Simulation summary

r2SCAN+D3(BJ) gives NbRu7 (Fmm2) a calculated electronic band gap of 0.00 eV.
GW (G0W0 from r2SCAN) predicts that monoclinic Ag2CdSnSTe3 (Cm, #8) (uniaxial [010] strain of -3%, laterally clamped) has a calculated E_g^dir of 0.639 eV.
MACE-MPA-0 (machine-learned potential) gives monoclinic Al4NPSb2 (Pm, #6) (remark: without LO-TO splitting) a highest phonon wavenumber at q = 0 (without LO–TO splitting) of 582 1/cm.
HSE gives monoclinic In2Ga2PSb3 (Cm, #8) (at 3 GPa) a calculated electronic band gap of 0.94 eV.
HSE predicts that orthorhombic InAlPSb (Pmm2, #25) (-3% equibiaxial strain in (001), other strain components zero) has a calculated electronic band gap of 0.89 eV.
PBEsol+DMFT gives monoclinic MoGaOCl4 (C2, #5) a largest lasting magnetic moment of any d shell in the paramagnetic regime of 0.899 μ_B and a largest equal-time local magnetic moment of any d shell of 1.718 μ_B.
MACE-MPA-0 (machine-learned potential) predicts that monoclinic Ta3W5N8 (C2/m, #12) has a Debye characteristic temperature from elastic data of 520.1 K.
r²SCAN gives TiIr4 (I4/m) a volume of 14.4 Å3/atom.
M11 gives monoclinic Cs2HfCl4Br2 (C2/m, #12) (+2% isotropic strain within the (100) plane) a calculated E_g^dir of 10.25 eV.
r²SCAN gives cubic HfZrMo4 (F-43m, #216) a lowest Γ-point phonon frequency excluding acoustic modes (imaginary reported as negative) of 140.6 1/cm.
optB88-vdW predicts that rhombohedral aluminium chloride (AlCl3) (R-3, #148) has a lowest Γ-point phonon frequency excluding acoustic modes (imaginary reported as negative) of 117.8 1/cm.
HSE06+D3 gives monoclinic LuHTeSe (Pm, #6) a calculated E_g^dir of 2.087 eV.
LAK predicts that monoclinic Cd2Pb2PSb3 (C2, #5) has a calculated electronic band gap of 0.00 eV.
vdW-DF-C09 predicts that orthorhombic ZnSn3O4 (Pmm2, #25) has a lowest Γ-point phonon frequency excluding acoustic modes (imaginary reported as negative) of 67.72 1/cm.
GGA-PBEsol predicts that A15 Cr3Pt (Pm-3n, #223) (at 3 GPa) (remark: without LO-TO splitting) has a highest phonon wavenumber at q = 0 (without LO–TO splitting) of 262 1/cm.
RPA@r2SCAN gives Zn2Sn (Fm-3m) an E_f of 0.10 eV per atom.
r²SCAN gives tetragonal Ni3RhZr8 (P422, #89) a density of 7.485 g/cm³, a mean nearest-neighbour (NN) spacing of 2.716 angstrom, a length of lattice vector a of 6.481 angstrom, a lattice constant c of 5.328 angstrom, an average distance d_avg from Rh to the 10 nearest atoms of 2.764 angstrom and an average distance d_avg from Ni to the 10 nearest atoms of 2.739 angstrom.
MS1 gives tetragonal Sr2MnO2Cl2 (I4/mmm, #139) (uniaxial [001] strain of -0.8%) (remark: doubtful: the gap is so narrow that the bands may be crossed or inverted) a calculated electronic band gap of 0.08 eV.
HSE gives trigonal Mn5Ge (P-3m1, #164) a lowest Γ-point phonon frequency excluding acoustic modes (imaginary reported as negative) of 61.47 1/cm.
r²SCAN gives tetragonal In2SnS (I-42d, #122) a maximum phonon frequency at Γ (simulation cell) of 224.1 1/cm.
r²SCAN predicts that Mg2Zn4TeSSe4 (C2/m) (on the lattice of Mg2Cd4TeSSe4) has a lowest Γ-point phonon frequency excluding acoustic modes (imaginary reported as negative) of -120.4 1/cm.
GGA-PBEsol predicts that monoclinic CsRbPb2STe2 (Cm, #8) has a volume of 41.5 Å3/atom.
r²SCAN predicts that rhombohedral AuNiS2 (R-3m, #166) (remark: without LO-TO splitting) has a highest phonon wavenumber at q = 0 (without LO–TO splitting) of 418 1/cm.
MACE-MPA-0 (machine-learned potential) predicts that MgGe4O9 (C2) has an E_f of -1.89 eV per atom.
GGA-PBEsol predicts that trigonal LiYS2 (P-3m1, #164) has a Debye characteristic temperature from elastic data of 355.8 K.
HSE06+D3(BJ) gives triclinic Al2SnSi3O11 (P1, #1) a calculated electronic band gap of 4.37 eV.
r²SCAN gives tetragonal VCr7 (I4/mmm, #139) a near-Fermi-level density of states (DOS, window half-width ≈ 0.2 eV) of 0.537 states/eV per atom.
HSEsol gives rhombohedral BaCu3 (R-3m, #166) (in the BaPt3 lattice) a near-Fermi-level density of states (DOS, window half-width ≈ 0.2 eV) of 0.345 states/eV per atom.
AM05 gives HfFeNiSi2 (I-4m2) a volume of 13.1 Å3/atom.
GGA-PBEsol gives Li2CuAs (P63/mmc) an electron-phonon resistivity at 300 K of 24.6 μΩ cm.
vdW-DF-C09 gives cubic Cs2NaZnF6 (Fm-3m, #225) a lowest Γ-point phonon frequency excluding acoustic modes (imaginary reported as negative) of 79.91 1/cm.
GGA-PBEsol predicts that Ga5PAsSb3 (R3m) (+0.5% uniaxial strain along [11-20]) has a volume of 25.7 Å3/atom.